| Crystal | Space group | System | Functional | Remark | Work function Φ [eV] |
|---|---|---|---|---|---|
| In2Sn (001) surface | C2/m, monoclinic | 13.0-Å-thick slab | BEEF-vdW | - | 4.21 |
| Cr2Rh3 (001) surface | I4/mmm, tetragonal | 9.1-Å-thick slab | PBEsol | - | 4.68 |
| Co2Pd2Ni3 | Imm2 | (100) surface, 5.1 Å film | PBEsol | - | 4.61 |
| ZrMoGe (001) surface | Pnma, orthorhombic | 8.3-Å-thick slab | HSE06 | - | 4.21 |
| La3RhPt2In3 (10-10) surface | P-62m, hexagonal | 13.3-Å-thick slab | HSE06 | - | 3.00 |
| Ta4C2N (11-20) surface | R-3m, rhombohedral | 7.8-Å-thick slab | LDA | - | 3.69 |
| Ta3W4Mo2 (10-10) surface | P-3m1, trigonal | 7.8-Å-thick slab | vdW-DF-C09 | - | 3.73 |
| Sc3IrGa5 (10-10) surface | P-62m, hexagonal | 22.8-Å-thick slab | PBEsol | - | 3.73 |
| Ti4CoBi2 (101) surface | I4/mcm, tetragonal | 8.7-Å-thick slab | LDA | - | 4.02 |
| Ag3Sn (100) surface | Imm2, orthorhombic | 9.4-Å-thick slab | r²SCAN | - | 4.32 |
| Ti6VRh5 (010) surface | Cmmm, orthorhombic | 19.3-Å-thick slab | GAM | - | 4.15 |
| Pt6Ni5P (010) surface | Immm, orthorhombic | 10.4-Å-thick slab | r²SCAN | - | 5.22 |
| Sr2AgAl (010) surface | P2_1/m, monoclinic | 4.7-Å-thick slab | PBEsol | - | 2.78 |
| La3Ni3Ge2 | - | (001) film, ≈8-Å-thick layer, indices in the ordered crystal's lattice basis | vdW-DF2 | - | 3.41 |
| CaYIr | - | (110) film, approximately 7 Å thick, with La on the outermost Ca sites | N12-SX | doubtful: this k-mesh is coarse for a metal | 2.91 |
| Ti2Fe3Pt4 (001) surface | C2/m, monoclinic | 15.3-Å-thick slab | HISS | doubtful | 4.22 |